r2SCAN gives a (201)-oriented surface of orthorhombic Y₃ZrN₄ (#65) a surface formation energy of 1.21 J/m2.
r2SCAN gives a (012)-oriented surface of orthorhombic ordered TiGe₀.₂₅Si₁.₇₅ (#24) a surface formation energy of 1.85 J/m2.
r²SCAN+rVV10 gives a (211)-oriented surface of cubic Na₃SbSe₄ (remark: may be polar) a surface formation energy of 0.50 J/m2.
r2SCAN predicts that a (022̄1)-oriented surface of rhombohedral Ho₂RuZn₃ (#166) has a surface formation energy of 1.35 J/m2.